## orthorhombic Ga2Al2PAs3 (space group Pmm2)
GFN1-xTB (tight binding) results
bulk modulus B: 64 GPa

## orthorhombic CdSnAsSb (space group I212121)
PET-MAD-S 1.6 (machine-learned potential) results
bulk modulus B: 47 GPa